First-principles data

Q: What does r2SCAN+rVV10 give for HNO$_{3}$Si$_{2}$ (space group P3$_{1}$, no. 144)?
A: The shear modulus is 45 GPa and the Young's modulus is 103 GPa.

Q: What does DFT-r2SCAN give for ordered Mg$_{0.25}$Zn$_{0.75}$Se (space group I$\bar{4}$2m, no. 121)?
A: The shear modulus is 26 GPa and the Young's modulus is 67 GPa.

In experiments on Al2O3 (phase not stated), the shear modulus is 148.14 GPa and the Young's modulus is 386 GPa.
Task: estimate the DFT-r2SCAN result for Al$_{2}$O$_{3}$ (alumina) (space group Amm2, no. 38).
Answer: shear modulus 70 GPa and Young's modulus 183 GPa

Task: estimate the r2SCAN+U result for B$_{12}$Cu$_{6}$O$_{25}$ (space group P1, no. 1).
Answer: shear modulus 106 GPa and Young's modulus 265 GPa